Calculated properties

At the transition-state theory on optB88-vdW//r2SCAN+rVV10 (no better than guessing on published processes) level, the initial uptake of tetrakis(ethylmethylamido)hafnium with no inhibitor on H(1 ML, fcc hollows)/Ru(0001) vs. amorphous SiO2 with 4.1 OH nm⁻² (p_precursor = 10 Pa) (remark: r2SCAN+rVV10 missed its lab check on sticking probabilities; first steps on ideal surfaces, not a film's selectivity; one patch of a glass that a learned potential made; the slab has a lower form; this approach missed its lab check on selectivity; uptake on H-covered Ru may be too high; uptake on SiO2 may be too high) shows a decimal logarithm of the uptake-rate ratio H-covered Ru : SiO2 at 250 °C of -4.9 and a decimal logarithm of the uptake-rate ratio H-covered Ru : SiO2 at 350 °C of -5.2.